Computed values

hexagonal MoTaSe₄ [#187], -1.2% isotropic strain within the (0001) plane by DFT (LDA) -> density of states within about 0.2 eV of the Fermi level 0.442 states/eV per atom, energy relative to the unstrained cell 4.382 meV/atom, mean in-plane stress, positive in tension -2.895 GPa
tetragonal SnTaSr₂O₆ [#123] by PW91 (remark: doubtful) -> density of states within about 0.2 eV of the Fermi level 0.115 states/eV per atom
orthorhombic WNbO₄ [#65], under +4.5% shear between [001] and [100] by DFT-PBE (remark: doubtful: the average over energy may be far from the value at the Fermi level itself, and can even change the other way) -> density of states within about 0.2 eV of the Fermi level 0.476 states/eV per atom
tetragonal MoWN [#109], -1% uniaxial strain parallel to [110] by DFT-PBEsol -> density of states within about 0.2 eV of the Fermi level 0.635 states/eV per atom, energy relative to the unstrained cell 1.616 meV/atom, uniaxial stress, positive in tension -4.150 GPa
orthorhombic HfWS₄ [#65] by DFT-PBEsol -> density of states within about 0.2 eV of the Fermi level 0.664 states/eV per atom
trigonal Sn₂Si₅Ge [#156], -0.5% uniaxial strain parallel to [112̄0] by DFT-PBE -> density of states within about 0.2 eV of the Fermi level 0.063 states/eV per atom
alpha-Ti [P63/mmc] by DFT (LDA) -> density of states within about 0.2 eV of the Fermi level 1.061 states/eV per atom, mean Fermi velocity 2.771 10⁵ m/s
orthorhombic Sn₂CuAu [#51], uniaxial [010] strain of +3%, laterally clamped by DFT-PBE -> density of states within about 0.2 eV of the Fermi level 0.376 states/eV per atom, energy relative to the unstrained cell 5.280 meV/atom, uniaxial stress, positive in tension 2.612 GPa